Simulation summary

According to rev-vdW-DF2, surface decomposition of Ru(OH)* to Ru* + OH* over Ru(10-11) has a transition-state Ru–O bond length for the bond being broken of 2.35 angstrom, a ν_imag of the transition state (magnitude, slab frozen) of 129 1/cm, a q_Bader(ads) at the TS of -0.39 e and a ZPE difference between transition state and initial state of 0.01 eV.